AlAs, O_As–v_Al, charge -2, C3v symmetry, local vibrational mode: the 2nd highest of 4 by PBEsol at r2SCAN's lattice (remark: may lie within the host's longitudinal optical band) → ω_harm (64-site cell, 1 k-point) 401 cm-1
Y₂O₃ [#206], bixbyite, sheared along [100] on (011) planes, other stresses held at zero by DFT (PBEsol) (remark: the same calculation in r2SCAN missed its lab check; earlier instabilities weren't tested) → theoretical shear strength at the first true-stress peak 13.8 GPa
Si₂Cl₆* → SiCl₂SiCl₃* + Cl* on the Ni-terminated (100) surface of δ-Ni₂Si (b < a < c setting) with 1.9 CH₂CHCH₂/nm² preadsorbed, periodic surface cell of 1.05 square nanometres by r2SCAN+rVV10//rev-vdW-DF2 (remark: the same calculation in rev-vdW-DF2 missed its lab check on clean surfaces' barriers; the saddle is mainly another motion than the bond's breaking; the clean surface's value is doubtful) → coverage-induced shift of the transition-state energy from its clean-surface value, both relative to the gas phase 0.07 eV
bare Si0.5Ge0.5(100), with buckled dimers (p(2×2)), etch step (*Ge)2(*SiF)GeF → the surface without it + GeF2(g) (GeF2 leaving, with its neighbour's F; once the site has reacted with 1 F2), 1.22 nm² cell by r2SCAN+rVV10 (remark: not checked against measurements; for the first to leave a perfect terrace; it's only for a move to another site; one random arrangement of the alloy; other bonds change too) → reaction energy with the products still on the surface, before desorption 3.52 eV